Simulation summary

Q: What does DFT-r2SCAN give for HfNbRh6 (P4/mmm)?
A: The lattice parameter a is 5.505 Å and the unit cell dimension c is 3.885 Å.